First-principles data

tetragonal Pd6BiTe2 (space group I4mm)
functional: r2SCAN+rVV10+SOC
density of states N(E) averaged over approximately E_F ± 0.2 eV: 0.574 states/eV per atom

Pb2SSe, sheet
functional: r2SCAN
calculated direct gap E_g,dir: 1.819 eV

tetragonal LaCuTa2O7Cl (space group P4/mmm)
functional: PBEsol
net magnetic moment μ: 0.05 μB per atom

tetragonal MnCo4Al5 (space group P4/mmm)
functional: LDA
density of states N(E) averaged over approximately E_F ± 0.2 eV: 0.506 states/eV per atom
spin polarization P close to the Fermi level: -17.46 %
maximum local spin moment: 1.797 μB